First-principles data

Crystal & Symmetry & Method & Average volume per atom [Å3/atom] \\
\hline
In4NAs3 & Pmm2 & DFT-r2SCAN & 24.6 \\